vdW-DF-C09 predicts that a neutral K-on-Cs antisite in CsKPdH2 [I4mm] (25-atom cell, from the pure elements) has a defect formation energy of 0.04 eV.

BEEF-vdW gives Pb substituting for Si (site 4 of 6) in Sn2Ge2Si3 [Cm] (1 in 18) a calculated gap between filled and empty levels of 0.000 eV.

r2SCAN gives Sb substituting for P (4-fold site) in Sr2Cu4GeP3 [P-4m2] (1 in 12) a lattice constant a of 4.160 Å, a lattice constant c of 10.06 Å, a mean distance from the doped site to its 4 nearest neighbours of 2.637 Å and a change in volume per atom of 1.940 %.

PBEsol gives BaSrOsRhO6 [R3] an energy of formation of -1.80 eV per atom.

r2SCAN gives the (001) surface of CaV2O6 [C2/c] (11.1 Å film) an electron affinity of 4.09 eV.

vdW-DF3-opt2 predicts that a (010) slab of Al4IrRh [C2/m] (thickness t = 5.4 Å) (remark: doubtful) has a density of states within about 0.2 eV of the Fermi level of 0.600 states/eV per atom.

HSE06 gives the (11-20) surface of hexagonal perovskite RbCoCl3 [P63/mmc] (6.9 Å film) a net moment of 0.60 μB per atom.

r2SCAN predicts that AuBi4Pd2 [R-3m] has a density of states within about 0.2 eV of the Fermi level of 0.396 states/eV per atom.

HSE06 predicts that a (100) slab of Mo2V3W3 [Immm] (thickness t = 7.7 Å) has a density of states within about 0.2 eV of the Fermi level of 0.714 states/eV per atom.

r2SCAN predicts that O substituting for N (next to 2 In and 4 Sc) in YSc2In3N6 [Pmmm] (1 in 12) has a calculated widest gap near the Fermi level of 0.467 eV and a calculated gap between filled and empty levels of 0.000 eV.

HSE06 predicts that K3Nb2O9Zr [P-3m1] has a density of states within about 0.4 eV of the Fermi level of 0.336 states/eV per atom.

HSE06 gives a (11-20) slab of Al2Ga3P2Sb3 [R3m] (thickness t = 6.2 Å) (remark: doubtful: it includes the strain energy of another functional's geometry) a surface energy of 0.61 J/m².